Simulation summary

- bare Ru(0001), reaction Ru(dmbd)(CO)3 → Ru(dmbd)(CO)2* + CO* (Ru(dmbd)(CO)3 = tricarbonyl(2,3-dimethylbutadiene)ruthenium) at a full inhibitor layer of aniline (bound by aniline → C6H6N* + ½ H2; 1.9 per nm²), 1.57 nm² cell: rev-vdW-DF2//r2SCAN+rVV10 (remark: not checked against measurements; the top may be a constrained point on the way into the layer) TS energy relative to separated reactants -0.26 eV